Computed values

[HSE06 ΔSCF] HfO2 film on the Si(001) substrate, Hf atom (bonded to 7 O at 2.06 to 2.23 Å; bonded to the added O; 2.3 Å into the amorphous HfO2 from the interface) at a Si dangling bond (backed by three Si) with added O (charge -1; 0.1 Å into the amorphous HfO2 from the interface) in a stack (remark: atoms' shifts narrowly missed their lab check; one small model of the interface; the frozen core made Hf's shifts 21% too large in test molecules): Hf 4f CLS vs. mean BE inside defect-free a-HfO2 = -0.42 eV
[harmonic transition-state theory on RPBE//rev-vdW-DF2] bond scission of adsorbed SiHCl3 that gives SiCl3* and H* on rhodium (100) (remark: it probably has a faster way to split; the saddle is mainly another motion than the bond's breaking; the reactant is unbound in this method, so this means little): base-10 logarithm of the forward reaction rate constant in s⁻¹ at 200 °C = 13.0, base-10 logarithm of the forward reaction rate constant in s⁻¹ at 300 °C = 13.1, base-10 logarithm of the forward reaction rate constant in s⁻¹ at 400 °C = 13.1
[HSE06 ΔSCF on r²SCAN geometries] amorphous indium zinc oxide with an atomic In:Zn ratio of 1:5, random atom, pristine structure (remark: not checked against measurements; a learned potential made the glass): O 1s ⟨ΔE_b⟩ over 48 sites (zero at the mean O binding energy of the film without defects) = -0.09 eV, ΔBE(O 1s) relative to the O mean in the defect-free film (min of 48 sites) = -0.66 eV, E_b(O 1s, highest of 48 sites) − E_b(O 1s, defect-free film mean) = 0.68 eV, site-to-site variation (1σ) in the O 1s core-level shift across 48 sites = 0.30 eV, O 1s core-level shift (CLS) from the mean O 1s binding energy of the defect-free film, averaged over the 6 sites with 2 In and 2 Zn nearest neighbours = -0.18 eV, O 1s core-level shift (CLS) from the mean O 1s binding energy of the defect-free film, averaged over the 4 sites with 1 In and 2 Zn nearest neighbours = -0.41 eV
[PBEsol] monoclinic (P21/c) Hf0.5Zr0.5O2 with N on 3.12% of the anion sites and compensating vacancies on 1.56% of the O sites, clamped to the polar phase's (111) plane at +2% biaxial strain, in its own lowest orientation, one quasi-random Hf16Zr16O61N2 cell (remark: not checked against measurements): ΔE vs. polar Pca21 film = -23.8 meV per formula unit
[rev-vdW-DF2] Al(CH3)F* → Al(CH3)* + F* on the Al-terminated D0₂₃ ZrAl3(110) surface: breaking Al-F bond distance at the TS = 3.37 Å, transition-state imaginary-mode wavenumber with immobile slab atoms, sign dropped = 73 cm^-1, transition-state net Bader charge of the adsorbate = -0.96 e, zero-point energy correction to the forward activation energy = -0.02 eV
[r2SCAN] GaN [F-43m], in shear on (111) along [1-10], other stresses relaxed: change in volume when sheared to 1.4% strain = 0.0 %, change in volume when sheared to 3.5% strain = 0.0 %, change in volume when sheared to 7% strain = -0.1 %, change in volume when sheared to 10.5% strain = -0.4 %, change in volume when sheared to 14% strain = -0.7 %, change in volume when sheared to 17.5% strain = -1.1 %
[BEEF-vdW on rescaled rev-vdW-DF2 geometries] H/Pt(111) adlayer, 10.6 hydrogen atoms per square nanometer (remark: the same calculation in rev-vdW-DF2 missed its lab check on pure metals): average H binding energy per atom relative to gas-phase ½ H2, negative when exothermic = -0.23 eV
[PBEsol on HSE06 geometries] tetragonal GeO2, Ga_Ge, charge 0, spin 1/2, about Cs symmetry, nucleus: Ga with 6 O at 1.88 to 2.06 Å, part of the defect, 2.06 Å from the atom with the most spin: ⁶⁹Ga quadrupole coupling constant = -12.2 MHz, spin density integrated over the atom's Voronoi cell = -0.004 electrons
[PBE0-D3(BJ)//ωB97X-D3(BJ)] gas-phase reaction SiHCl3 + CH3C(O)OH → SiHCl2OC(CH3)(O) + HCl: heat of reaction ΔH at 298 K = 5.7 kJ mol⁻¹
[r2SCAN] Li_W substitutional defect in amorphous W39Si23N38, arithmetic mean over sites (remark: not checked against measurements; a learned potential made the glass; some hops differ from the host atom's; sites were chosen for an easy hop of the host's atom): attractive interaction energy with a neighbouring W vacancy (negative if repulsive) = -0.06 eV, ΔQ relative to W self-diffusion (ΔE_m − E_b, vacancy mechanism, E_b > 0 for attraction) = -1.32 eV
[rev-vdW-DF2] reaction AlH3(N(CH3)3)* → AlH3* + N(CH3)3* on Al-terminated θ-CuAl2(001) precovered with 6.2 I per nm², in-plane cell area 1.46 nm² (remark: this method missed its lab check on clean surfaces' barriers; the layer rearranges into a higher form than its reference, and a lower one may exist; the surface itself rearranges; no saddle, and the path may rise further): forward barrier on the proposed reaction coordinate, measured from the adsorbed reactant = 0.93 eV
[HSE06 on r²SCAN geometries] amorphous indium gallium oxide with an atomic In:Ga ratio of 2:1, H atom (neighbours Ga at 1.77 Å (which has 4 O), In at 1.88 Å (5 O); nearest O at 2.42 and 2.50 Å; H at 2.00 Å) at an O vacancy holding two H (charge 0; as two H on metals; the missing O was bonded to 1 In and 2 Ga; nearest metals Ga at 2.0 Å, Ga at 2.1 Å, In at 2.4 Å, In at 2.9 Å and Ga at 3.6 Å) (remark: such values missed their lab check, which had only other elements; a learned potential made the glass): NQCC C_Q for ²H = 0.049 MHz, electric-field-gradient (EFG) asymmetry η = 0.55
[LAK on r²SCAN geometries] amorphous In-Ga-Zn oxide (In:Ga:Zn = 1:2:1), O atom (bonded to 3 Ga at 1.82 to 2.04 Å), defect-free, quenched sample 7 (remark: such values missed their lab check; a learned potential made the glass): ¹⁷O QCC (C_Q) = 5.82 MHz
[r²SCAN on r²SCAN+rVV10 geometries] Na2Si2O5 with an amorphous structure, one N2 molecule, min.-energy site, 1 cell, d(center–nearest atom) = 2.44 Å in pristine glass, min. contact d(N···Na) = 2.48 Å (remark: not checked against measurements; a learned potential made the glass): incorporation energy relative to the isolated gas species (negative if bound) = 0.17 eV
[transition-state theory with Eckart tunneling on r²SCAN-D4//ωB97X-D3(BJ)] reaction of gaseous Ru(CH2CHCH2)2(cod) with SiH2Cl2 to give Ru(CH2CHCH2)(cod)Cl and SiH2ClCH2CHCH2, cod: 1,5-cyclooctadiene (remark: not checked against measurements; part of the path wasn't followed, so the barrier may be higher): log10(k_∞/cm³ molecule⁻¹ s⁻¹) at 100 °C = -33.8, log10(k_∞/cm³ molecule⁻¹ s⁻¹) at 200 °C = -29.8, log10(k_∞/cm³ molecule⁻¹ s⁻¹) at 300 °C = -27.2, log10(k_∞/cm³ molecule⁻¹ s⁻¹) at 400 °C = -25.4
[r2SCAN] ScAl [Pm-3m], La on Al's site: La Bader charge = -0.20 e, local magnetic moment on La = 0 Bohr magnetons, defect relaxation volume = 24.2 Å3, minimum La-Sc distance = 2.75 Å, minimum La-Al distance = 3.20 Å
[RPBE] O diffusion along the Σ17 (530)[001] symmetric tilt grain boundary in bcc Mo (remark: the same calculation in r2SCAN missed its lab check; the path in the bulk is nearly flat, and its top is unsure): activation energy in the easiest direction minus the bulk value = 0.87 eV, activation enthalpy of s·δ·D_gb relative to volume diffusion, lowest-energy direction = -1.22 eV
[rev-vdW-DF2] AbC BaC-stacked antiparallel heterobilayer of CdI2-type ZnBr2 (top) and HfSe2 (bottom), stacking written from the bottom layer up, anion sites capitalized, lattice mismatch fully accommodated by strain (remark: not checked against measurements; sensitive to the choice of valence shells): total energy relative to the AbC AcB stacking = 9.28 meV per unit cell, vertical distance between the nearest atomic planes of adjacent layers = 3.230 Å
[r²SCAN on HSE06 geometries] monoclinic HfO2 [P21/c], Sc on Hf's site next to W on Hf's site, charge +2, spin 1/2, about C1 symmetry, nucleus: O with 3 Hf at 2.04 to 2.18 Å, 2.74 Å from the atom with the most spin (remark: the sign means little, as η is near 1): ¹⁷O quadrupolar coupling constant C_Q = -1.55 MHz
[TASK] vacant O site near the boundary between non-crystalline La2O3 and non-crystalline SiO2, interface 2, depth 4.6 Å into a-SiO2, 2 silicon neighbors (remark: one site in one model; the same calculation in HSE06 missed its lab check): effective correlation energy U (negative for negative-U behavior), charge state -1 = -0.29 eV
[RPBE] Ag diffusion along the Rh(111)/Ti-terminated TiN(111) coincidence interface, surface cell ratio 16:13, misorientation 13.9°, ε1 = -0.4% and ε2 = -0.4% in TiN (remark: the same calculation in r2SCAN missed its lab check; an idealized interface; metastable, as the host can rebuild around the defect): energy change on segregation from the lowest-energy site in bulk Rh (negative if energetically favourable) = -0.33 eV
[r²SCAN molecular dynamics] bare (0001) face of Ru, one impact of a neutral 50 eV Ar atom, target at 0 K, bombarded at normal incidence, line of incidence 0.77 Å from Ru in the surface plane and 1.30 Å from Ru 2.0 Å beneath it, depth zero at the highest host atom, negative on the vacuum side (remark: one trajectory, not a mean): kinetic energy of the projectile at t = 24.4 fs = 16.00 eV, kinetic energy of the projectile at t = 31.5 fs = 13.32 eV, kinetic energy of the projectile at t = 48.6 fs = 15.01 eV, kinetic energy of the projectile at t = 63.4 fs = 16.73 eV, kinetic energy of the projectile at t = 70.6 fs = 16.87 eV, kinetic energy of the projectile at t = 85 fs = 16.89 eV
[RPBE//r²SCAN+rVV10] hydroxylated α-cristobalite SiO2(101) (single silanols, 4.9 OH/nm²), reaction B-O-H* + InMe3 → B-O-InMe2* + CH4 (next cycle's ligand exchange; following O-H* + BCl3 → O-BCl2* + HCl and then O-BCl2* + H2O → O-BCl(OH)* + HCl and then O-BCl(OH)* + H2O → O-B(OH)2* + HCl; the grafted B is bonded to one O of the surface), in-plane supercell area of 1.63 nm² (remark: not checked against measurements): E(pre-reaction complex) − E(surface) − E(gas-phase reactant) = 0.07 eV, reaction energy from separated reactants to separated products at the most favorable site found = -1.13 eV
[PBEsol] Ge/Sn co-substituted Pca2₁ ZrO2 (Ge on 6.25% of cation sites, Sn on 6.25% of cation sites), fully relaxed (zero stress), one Zr28Ge2Sn2O64 SQS realization, single ferroelectric domain, Voigt axes 1 ∥ long lattice vector and 3 ∥ P counted from fluorite (remark: not checked against measurements): 33 component of the piezoelectric stress tensor e = -2.35 C m⁻², 31 component of the piezoelectric stress tensor e = -3.17 C m⁻², 32 component of the piezoelectric stress tensor e = -2.53 C m⁻², 15 component of the piezoelectric stress tensor e = -0.45 C m⁻², 24 component of the piezoelectric stress tensor e = 0.88 C m⁻²